Computed values

The ligand transfer F* + Sn(acac)2 → acac* + SnF(acac), which hands acac to a top Ga atom (originally bonded to 3 F and 2 O) on fluorinated β-Ga<sub>2</sub>O<sub>3</sub>(010) with 11.6 F/nm² (1.37 nm² surface cell) was studied in rev-vdW-DF2//r2SCAN+rVV10 (remark: not checked against measurements; the surface is metastable, as it has a lower form), where its reaction energy from the separated reactants to the separated products equals -0.93 eV and its reaction energy from the separated reactants to the separated products, in the surface's lowest form found equals -1.13 eV. Within RPBE//rev-vdW-DF2, NH3 adsorbed on Co/Si-terminated CoSi2(110) (remark: the same calculation in rev-vdW-DF2 missed its lab check on binding energies) is found to have a free energy of adsorption with harmonic vibrational contributions at 200 °C and 10 Pa of 0.50 eV, a free energy of adsorption with harmonic vibrational contributions at 300 °C and 10 Pa of 0.72 eV and a free energy of adsorption with harmonic vibrational contributions at 400 °C and 10 Pa of 0.93 eV. a single titanium atom substituted into the platinum lattice 2.3 Å beneath the (111) face was studied in RPBE on rescaled rev-vdW-DF2 geometries (remark: the same calculation in rev-vdW-DF2 missed its lab check on pure metals), where its E<sub>f</sub>(Ti_Pt) with respect to solid Ti and Pt equals -4.13 eV and its segregation energy ΔE<sub>seg</sub> referenced to a like site 4.6 Å beneath the surface (negative values favour this site) equals -0.23 eV. hydrogen interstitial (H_i) in a-In-Ga-Zn-O with In:Ga:Zn = 5:1:6 (162-atom supercell, sample 3) was studied in DD-PBE0 + transition-state theory with r2SCAN prefactors (remark: a learned potential made the glass; the activation energy is too high, to judge by measurements), where its Arrhenius E<sub>a</sub> of defect diffusivity D, charge +1, 100–400 °C equals 1.25 eV and its common logarithm of the pre-exponential diffusion constant D₀ in cm² s⁻¹, charge state +1, 100 to 400 °C equals -1.2. An In atom (neighbours O at 2.10, 2.13, 2.21, 2.21, 2.23 and 2.36 Å; nearest metal Zn at 2.98 Å) in In-Ga-Zn oxide (amorphous, 4:2:3 metal atomic ratio) (pristine, quenched model 4) was studied in DFT (r2SCAN) (remark: not checked against measurements; a learned potential made the glass), where its In 1s BE shift (initial state only) vs. mean In BE of the defect-free film equals 0.03 eV. the reaction SiH(CF<sub>3</sub>)(g) + e⁻ → SiH(g) + CF<sub>3</sub>⁺(g) + 2e⁻ was studied in r2SCAN-D4//ωB97X-D3(BJ) (remark: not checked against measurements), where its thermochemical threshold E<sub>th</sub>(0 K) equals 11.90 eV. Within r2SCAN+rVV10 on r2SCAN geometries, one additional K atom in an H-free amorphous SiOC network with 9% C (q = +1, mean over supercells) (remark: not checked against measurements; the glass is a bond-switching model; a lower path may be missing) is found to have an energy barrier to migrate 10 Å from the most stable site of 0.48 eV. adsorbed AlCl3 on fluorinated monoclinic-phase HfO2(001) with a bridging F density of 7.6 nm⁻² (molecular adsorption, coverage 0.95 nm⁻²) was studied in rev-vdW-DF2//r2SCAN+rVV10 (remark: not checked against measurements; one of several forms of this termination; counts from the monomer, though the vapour can be largely dimers; the surface is metastable, as it has a lower form), where its E<sub>ad</sub> (negative values indicate attraction to the surface) equals -2.02 eV. An added F atom (bonded to 1 C at 1.43 Å; 0.6 Å into the amorphous SiO2 from the interface at the C face (000-1) of 4H-SiC) at a C dangling bond (backed by three Si) with added F (charge -2; 0.1 Å into the 4H-SiC from the interface at the C face (000-1) of 4H-SiC) in a stack of SiO<sub>2</sub> on 4H-SiC(0001) and (000-1) (model 3) was studied in PBEsol ΔSCF on HSE06 geometries (remark: atoms' shifts narrowly missed their lab check; one small model of the interface), where its F 1s binding energy relative to the 4H-SiC valence band maximum, calibrated to one measured line equals 683.80 eV. Within optB86b-vdW, a WSSe/WSe<sub>2</sub> heterobilayer with AbA BaB stacking (WSSe on top, Se-W-S from bottom to top) (anion positions in capital letters, lowest plane first, strained to remove the lattice mismatch) (remark: not checked against measurements) is found to have a ΔV (top vacuum − bottom vacuum) of -715.9 mV, an interlayer shear mode frequency in the rigid-layer approximation of 16.3 cm⁻¹ and an interlayer breathing frequency ω<sub>LB</sub> in the rigid-layer model of 27.1 cm⁻¹. A C atom (bonded to H and 2 C) of intact adsorbed acetylacetone (enol) on AlN(10-10) (clean surface) (surface coverage 1.08 nm⁻²) was studied in HSE06 ΔSCF on r2SCAN+rVV10 geometries (remark: not checked against measurements; at best metastable, as a reacted form is lower), where its BE(C 1s) − BE(C 1s of C bonded to H and 2 C in Hacac gas) equals -1.24 eV. An O atom (bonded to 1 In, 1 Ga and 1 Zn at 1.80 to 2.17 Å) in amorphous InGaZnO4 of low density (5.53 g/cm³) (defect-free, quenched sample 4) was studied in r2SCAN with semicore states (remark: such values missed their lab check; a learned potential made the glass), where its C_Q(¹⁷O) equals 4.75 MHz. Within r2SCAN on r2SCAN+rVV10 geometries, an F atom (in C2F3O2; bonded to C, and to Al of the surface) of reacted CF3COOH (split into C2F3O2 (on Al) and H (on O)) on bare α-Al<sub>2</sub>O<sub>3</sub> (0001) substrate (surface coverage 0.73 nm⁻²) (remark: other products may be lower) is found to have an atoms-in-molecules (AIM) charge on F in the ground state of -0.69 e, a final-state Bader charge of F, including the core-hole charge of 0.02 e and a core-hole-induced increase in the adsorbate's Bader electron count (overestimates CT) of 0.11. the intermediate in the aqueous cleavage of the Zn-O bond of Zn(OH)(H2O)2-OZn(OH)(H2O)2 (a cluster model of an oxide of In, Ga, Zn or Sn, such as IGZO or ITO) by Cl⁻ (3 further explicit waters, etchant at 1 mol/L, a path on which the metal first binds the new group; at this point: with the bond whole and a new group other than water on the metal) was studied in B3LYP-D4/C-PCM, where its d(Zn–O) for the bond to the leaving group equals 2.029 angstrom, its Zn–Cl bond distance (new bond) equals 2.317 angstrom and its angle between the newly bound group and the leaving group at the reaction center equals 109 °. Within rev-vdW-DF2//r2SCAN+rVV10, acetylacetone (enol) adsorbed on bare molybdenum(110) (1.12 nm² supercell) (remark: this method missed its lab check on desorption) is found to have an adsorption energy for molecular (undissociated) adsorption, negative if favorable of -2.55 eV. Within DFT (r2SCAN), Ag<sub>0.75</sub>Pd<sub>0.25</sub> (fcc, random solid solution) is found to have a mean Bader charge per Pd atom of -0.18 e and a mean Bader charge per Ag atom of 0.06 e.